inverse spinel Fe$_{2}$NiO$_{4}$ [Imma] by revPBE => calculated E$_{g}$ 0.00 eV
sillenite Bi$_{12}$GeO$_{20}$ by rVV10 => formation energy from the elements -1.42 eV atom⁻¹